{"compound": "ScSI (001)", "space_group": "Pmmn, No. 59", "method": "HSE06, as a correction to r2SCAN+rVV10", "HSE06 depth of the valence band maximum below the vacuum level [eV]": 6.69, "electron affinity χ calculated with HSE06 [eV]": 4.16}
{"compound": "Mg₂PtSi₂", "space_group": "C2/m, No. 12", "method": "r²SCAN", "bulk elastic modulus [GPa]": 104}
{"compound": "Al2Te3", "space_group": "Cc", "system": "elements: metals", "method": "r²SCAN", "remark": "another defect is cheaper", "formation energy of the most stable exchange antisite pair [eV]": 3.88}
{"compound": "HfCu", "space_group": "P4/nmm, No. 129", "method": "r²SCAN", "density [g/cc]": 12.10, "energy above the lowest-energy combination of other phases [meV atom⁻¹]": 25, "atomization energy per atom [eV/atom]": 5.32, "total DOS at the Fermi energy [per eV per atom]": 0.54}
{"compound": "Pt₁₅OsSe₁₆", "space_group": "Fmm2, No. 42", "method": "HSE", "computed energy gap [eV]": 0.76}
{"compound": "zinc blende beryllium sulfide", "space_group": "F-43m, No. 216", "expt.": "band gap = 5.5 eV", "method": "GW (G0W0@r2SCAN)", "computed energy gap [eV]": 4.87}
{"compound": "CaMg₃Cu (102)", "space_group": "Pnma, No. 62", "method": "r²SCAN", "work function [eV]": 3.19}
{"compound": "Zr₅Ir₃", "space_group": "P6₃/mcm, No. 193", "method": "r²SCAN", "heat of formation [eV/atom]": -0.81}
{"compound": "Pd₄GaSi (114)", "space_group": "Pnma, No. 62", "method": "r²SCAN", "E_surf [J m⁻²]": 1.40}
{"compound": "Ni₈Zn", "space_group": "I4/mmm, No. 139", "method": "r2SCAN+rVV10", "heat of formation [eV/atom]": -0.04}
{"compound": "InAlO₃ (100)", "space_group": "C2/m, No. 12", "system": "against: SiC", "method": "band alignment (HSE06, as a correction to r2SCAN)", "ΔE_c vs cubic SiC (HSE06) [eV]": 1.10, "valence-band discontinuity ΔE_v seen by holes from cubic SiC (HSE06 hybrid functional) [eV]": 1.02, "min(CBO, VBO) vs. cubic SiC (HSE06, most stable face) [eV]": 1.02}
{"compound": "Ti3Sn2O10", "space_group": "Cmm2", "system": "As on Sn's site", "method": "the study of a defect in HSE06 (with r2SCAN's lattice and size correction)", "donor level below the CBM (HSE06) [eV]": 0.73, "HSE06 defect acceptor level above the VBM [eV]": 2.71, "min(E_T − E_V, E_C − E_T) for the deepest defect level in HSE06 [eV]": 0.73}
{"compound": "Cu8Si", "space_group": "I4/mmm", "system": "(100) surface", "method": "r²SCAN", "E_surf [J m⁻²]": 1.71}
{"compound": "BaLa4Ti4O15", "space_group": "P3c1", "system": "neutral O vacancy, O-rich", "method": "r²SCAN", "defect formation enthalpy ΔH_f [eV]": 5.89}
{"compound": "In₂GeTe", "space_group": "I-42d, No. 122", "method": "HSE06 with spin-orbit coupling where it matters, at 300 K", "valence-band DOS effective mass m_d* from HSE06 [mₑ]": 0.30}
{"compound": "NiGeO₃", "space_group": "R-3, No. 148", "system": "neutral vacancy on the nickel sublattice", "method": "r2SCAN+U", "vacancy-induced Δμ_tot [Bohr magnetons]": 0.00}
{"compound": "Y4Al4O11", "space_group": "P1", "system": "Cu on Al's site", "method": "r2SCAN, against HSE06's band edges", "ionisation energy of the defect's deepest level with respect to the closer band edge [eV]": 0.79}
{"compound": "Fe₇Si₄O₁₆", "space_group": "P-1, No. 2", "method": "r2SCAN+U", "remark": "the magnetic order is undecided", "largest local moment [Bohr magnetons]": 4.03, "saturation magnetization [T]": 0.08, "Fermi-level spin polarization magnitude [%]": 100, "energy change from FM to the most stable non-FM ordering [meV per magnetic atom]": -38}
{"compound": "Y₇TaPd₄₀Sn₈", "space_group": "I4/mmm, No. 139", "method": "r²SCAN", "bulk elastic modulus [GPa]": 139}
{"compound": "UNi₂Si₂", "space_group": "I4/mmm, No. 139", "system": "interstitial hydrogen", "method": "r²SCAN", "interstitial hydrogen binding energy [eV]": -0.36, "relaxation volume of one H interstitial [Å^3]": 2.4, "total magnetic moment of the cell with one extra H atom relative to the pristine cell [Bohr magnetons]": 0.15}
{"compound": "LaGeBO5", "space_group": "P3121", "method": "an estimate of Ce³⁺'s light (r2SCAN+U ΔSCF and a learned potential's force constants, scaled to measurement)", "predicted energy of the 5d–4f luminescence of Ce³⁺ [eV]": 3.89}
{"compound": "CuMg₂InS₄", "space_group": "I-42m, No. 121", "method": "r²SCAN", "heat of formation [eV/atom]": -1.13}
{"compound": "TmCoC2", "space_group": "Amm2", "system": "(100) surface", "method": "r²SCAN", "adsorption energy of intact NH₃ (r²SCAN) [eV]": -1.13}
{"compound": "LiBa₃N", "space_group": "C2/m, No. 12", "method": "r²SCAN", "density [g/cc]": 3.58, "energy above the lowest-energy combination of other phases [meV atom⁻¹]": -26, "atomization energy per atom [eV/atom]": 2.88, "total DOS at the Fermi energy [per eV per atom]": 0.78}